DFT results

We ran r2SCAN+U on CsFeMo2O8 [P-3, #147] and found that its linear strain along a (%) per 1% increase in volume is 0.34 and its percent change in lattice parameter c per 1% change in volume is 0.32.

When Ba2Mn2Bi2O [P63/mmc] is calculated with r2SCAN+rVV10, the linear strain along a (%) per 1% increase in volume is 0.28 and the percent change in lattice parameter c per 1% change in volume is 0.43.

When B2CoNb [Pnma, #62] is calculated with r2SCAN meta-GGA, the linear strain along a (%) per 1% increase in volume is 0.36, the Δb/b (%) per 1% ΔV/V is 0.31 and the percent change in lattice parameter c per 1% change in volume is 0.33.

When delafossite CuLaO2 is calculated with r2SCAN meta-GGA, the linear strain along a (%) per 1% increase in volume is 0.39 and the percent change in lattice parameter c per 1% change in volume is 0.23.

When tilasite (AsCaFMgO4) is calculated with r2SCAN meta-GGA, the linear strain along a (%) per 1% increase in volume is 0.37, the Δb/b (%) per 1% ΔV/V is 0.20 and the percent change in lattice parameter c per 1% change in volume is 0.45.

We ran r2SCAN meta-GGA on tetragonal iron hemiboride [I4/mcm, #140] and found that its linear strain along a (%) per 1% increase in volume is 0.31 and its percent change in lattice parameter c per 1% change in volume is 0.38.

When O4SeSiSm2 [Pbcm, #57] is calculated with r2SCAN meta-GGA, the linear strain along a (%) per 1% increase in volume is 0.33, the Δb/b (%) per 1% ΔV/V is 0.31 and the percent change in lattice parameter c per 1% change in volume is 0.36.

When ordered Hg0.25Cd0.75Te [P-4m2, #115] is calculated with r2SCAN+rVV10, the linear strain along a (%) per 1% increase in volume is 0.33 and the percent change in lattice parameter c per 1% change in volume is 0.33.

When CuF6Ni [R-3, #148] is calculated with r2SCAN+U, the linear strain along a (%) per 1% increase in volume is 0.51 and the percent change in lattice parameter c per 1% change in volume is -0.01.

When Ba6Ni5O15 [R32, #155] is calculated with r2SCAN+U, the linear strain along a (%) per 1% increase in volume is 0.38 and the percent change in lattice parameter c per 1% change in volume is 0.24.

We ran r2SCAN meta-GGA on Zr2Ni2Sn [P42/mnm] and found that its linear strain along a (%) per 1% increase in volume is 0.32 and its percent change in lattice parameter c per 1% change in volume is 0.36.

When ordered W0.75Mo0.25 [P4/mmm, #123] is calculated with r2SCAN meta-GGA, the linear strain along a (%) per 1% increase in volume is 0.33 and the percent change in lattice parameter c per 1% change in volume is 0.33.

When Ba2Mn2O5 [Pbam, #55] is calculated with r2SCAN+U, the linear strain along a (%) per 1% increase in volume is 0.40, the Δb/b (%) per 1% ΔV/V is 0.33 and the percent change in lattice parameter c per 1% change in volume is 0.27.

When CNZr2 [P4/mmm, #123] is calculated with r2SCAN meta-GGA, the linear strain along a (%) per 1% increase in volume is 0.33 and the percent change in lattice parameter c per 1% change in volume is 0.33.

When CNTi2 [R-3m, #166] is calculated with r2SCAN meta-GGA, the linear strain along a (%) per 1% increase in volume is 0.33 and the percent change in lattice parameter c per 1% change in volume is 0.33.

When CaFe2O4-type monocalcium gallate is calculated with r2SCAN meta-GGA, the linear strain along a (%) per 1% increase in volume is 0.39, the Δb/b (%) per 1% ΔV/V is 0.30 and the percent change in lattice parameter c per 1% change in volume is 0.30.